* Co2GeSi2 (I4/mmm): r²SCAN (remark: doubtful: it includes the strain energy of another functional's geometry) ΔHf 0.1 eV atom⁻¹
* Ga4NPAs2 (I-4): r²SCAN ΔHf -0.4 eV atom⁻¹